Calculated properties

crystal, system, method, remark, thermochemical threshold at 0 K [eV]
gas-phase electron-impact dissociative ionization e + PFCl2 → PFCl⁺ + Cl + 2e, -, CCSD(T)//ωB97X-D3(BJ), not checked against measurements, 12.11
gas-phase dissociative ionization e⁻ + SiMe(vinyl) → Si(vinyl)⁺ + CH3 + 2 e⁻, -, ωB97M-V//ωB97X-D3(BJ), not checked against measurements, 9.79
the gas-phase ion-pair formation e⁻ + TiH(NHMe)3 → TiH(NHMe)2⁻ + NHMe⁺ (rearranged) + e⁻, -, B2GP-PLYP-D3(BJ)//ωB97X-D3(BJ), not checked against measurements, 9.64
gas-phase ion-pair formation e⁻ + Cu(acac)(PH3) → Cu(PH3)⁺ + acac⁻ + e⁻, acac: acetylacetonato, r2SCAN-D4//ωB97X-D3(BJ), not checked against measurements, 7.78
reaction IrO2H(g) + e⁻ → Ir(O)H(g) + O⁻(g), -, ωB97M-V//ωB97X-D3(BJ), "not checked against measurements; unsure, as CCSD(T) disagrees", 4.19
gas-phase dissociative ionization e⁻ + WCpH2 → WH2 + Cp⁺ + 2 e⁻, -, PBE0-D3(BJ)//ωB97X-D3(BJ), not checked against measurements; a ground state's spin is unsure, 12.41
gas-phase dissociative ionization e⁻ + InMe3(OH2) → InMe2(OH2) + CH3⁺ + 2 e⁻, -, B2GP-PLYP-D3(BJ)//ωB97X-D3(BJ), not checked against measurements, 12.51
the gas-phase dissociative ionization e⁻ + Ta(NEt2)3 → Ta(NEt2)2 + NEt2⁺ (rearranged) + 2 e⁻, -, ωB97M-V//ωB97X-D3(BJ), not checked against measurements, 8.72
gas-phase dissociative electron attachment e⁻ + AlHEt2 → AlEt2 + H⁻, -, ωB97M-V//ωB97X-D3(BJ), not checked against measurements, 2.91
reaction MoCl5(AsH3)(g) + e⁻ → MoCl4(AsH3)⁻(g) + Cl(g), -, B2GP-PLYP-D3(BJ)//ωB97X-D3(BJ), not checked against measurements, -0.68
the gas-phase dissociative electron attachment e⁻ + GeMe3(OCH2CF3) → GeMe3 + OCH2CF3⁻, -, ωB97M-V//ωB97X-D3(BJ), not checked against measurements, 1.71
the gas-phase dissociative ionization e⁻ + Ir(SiH3) → Ir + SiH3⁺ + 2 e⁻, -, PBE0-D3(BJ)//ωB97X-D3(BJ), not checked against measurements, 11.25
reaction SiFCl3(g) + e⁻ → SiFCl2(g) + Cl⁻(g), -, ωB97M-V//ωB97X-D3(BJ), not checked against measurements, 1.29
gas-phase electron-impact dissociative ionization e + MoO2Cl(NH2) → MoO2(NH2)⁺ + Cl + 2e, -, ωB97M-V//ωB97X-D3(BJ), not checked against measurements, 12.81
gas-phase dissociative electron attachment e⁻ + WOCl4(NHMe2) → WOCl3(NHMe2) + Cl⁻, -, r2SCAN-D4//ωB97X-D3(BJ), not checked against measurements, -1.00
FeBr⁻ formation through loss of neutral CO in DEA to gaseous FeBr(CO), -, ωB97M-V//ωB97X-D3(BJ), not checked against measurements, -0.22
gas-phase dissociative ionization e⁻ + AsEt3 → AsEt2 + C2H5⁺ + 2 e⁻, -, r2SCAN-D4//ωB97X-D3(BJ), not checked against measurements, 10.66
the gas-phase dissociative ionization e⁻ + IrH(PF3)3 → IrH(PF3)2 + PF3⁺ + 2 e⁻, -, B2GP-PLYP-D3(BJ)//ωB97X-D3(BJ), not checked against measurements, 13.57
reaction NbFCl3(g) + e⁻ → NbCl3⁻(g) + F(g), -, ωB97M-V//ωB97X-D3(BJ), not checked against measurements, 3.38
gas-phase ion-pair formation e⁻ + InMe(SMe) → In(SMe)⁺ + CH3⁻ + e⁻, -, CCSD(T)//ωB97X-D3(BJ), not checked against measurements, 8.67
gas-phase dissociative ionization e⁻ + AlMe(OiPr) → AlMe⁺ + OiPr + 2 e⁻, -, r2SCAN-D4//ωB97X-D3(BJ), not checked against measurements, 11.12
reaction TiCl2(OH)2(g) + e⁻ → TiCl(OH)2⁻(g) + Cl(g), -, B2GP-PLYP-D3(BJ)//ωB97X-D3(BJ), not checked against measurements; a ground state's spin is unsure, 3.52
the gas-phase dissociative electron attachment e⁻ + BH2(NCO) → BH2⁻ + NCO, -, PBE0-D3(BJ)//ωB97X-D3(BJ), not checked against measurements; a ground state's spin is unsure, 5.47
gas-phase dissociative ionization e⁻ + GeMe3(NHtBu) → GeMe2(NHtBu)⁺ + CH3 + 2 e⁻, -, PBE0-D3(BJ)//ωB97X-D3(BJ), not checked against measurements, 8.85
gas-phase ion-pair formation e⁻ + Ru(allyl)Cl(CO) → Ru(allyl)(CO)⁺ + Cl⁻ + e⁻, -, B2GP-PLYP-D3(BJ)//ωB97X-D3(BJ), not checked against measurements, 7.57
gas-phase ion-pair formation e⁻ + PH2(SMe) → PH2⁺ + SMe⁻ + e⁻, -, r2SCAN-D4//ωB97X-D3(BJ), not checked against measurements, 11.04
gas-phase electron-impact dissociative ionization e + SiBr2I → SiBrI⁺ + Br + 2e, -, ωB97M-V//ωB97X-D3(BJ), not checked against measurements, 11.05
the gas-phase dissociative ionization e⁻ + Pd(allyl) → Pd + allyl⁺ + 2 e⁻, -, ωB97M-V//ωB97X-D3(BJ), "not checked against measurements; unsure, as CCSD(T) disagrees", 9.47
gas-phase ion-pair formation e⁻ + Ir(Me-amd)(C2H4) → Ir(C2H4)⁺ + Me-amd⁻ + e⁻, "Me-amd: N,N'-dimethylacetamidinato", B2GP-PLYP-D3(BJ)//ωB97X-D3(BJ), not checked against measurements, 9.69
the gas-phase dissociative ionization e⁻ + Cu(acac)(PH3) → Cu(PH3)⁺ + acac + 2 e⁻, acac: acetylacetonato, ωB97M-V//ωB97X-D3(BJ), not checked against measurements, 10.02
gas-phase dissociative ionization e⁻ + InCl2(NMe3) → InCl(NMe3)⁺ + Cl + 2 e⁻, -, B2GP-PLYP-D3(BJ)//ωB97X-D3(BJ), not checked against measurements, 10.09
gas-phase dissociative ionization e⁻ + AlMe2(NCO) → AlMe2 + NCO⁺ + 2 e⁻, -, PBE0-D3(BJ)//ωB97X-D3(BJ), not checked against measurements, 17.04